Computed values

Formula  Space group  Case  Method  Remark  DOS within ~0.4 eV of EF [states/eV per atom]
AgAl6  C2/m  Cu substituting for Ag, 1 in 4  DFT (PBE)  doubtful  0.365
Ag4In7Bi  #38  -  optB88-vdW  doubtful  0.375
CuNiAl2  #123  -  r2SCAN meta-GGA  -  0.237
AlB2-type YB2  -  La_Y center, 1/8 substitution  r2SCAN meta-GGA  -  0.324
WMoGeSi3  #38  neutral V_W center, supercell size: 36 atoms  r2SCAN meta-GGA  -  0.111
TaWO4  #65  -  DFT (PBE)  -  0.442
dhcp Al  P63/mmc  neutral Al interstitial, 36-atom cell  LAK  -  0.348
δ-TiH2  #225  neutral V_Ti center, supercell size: 48 atoms  r2SCAN meta-GGA  -  0.406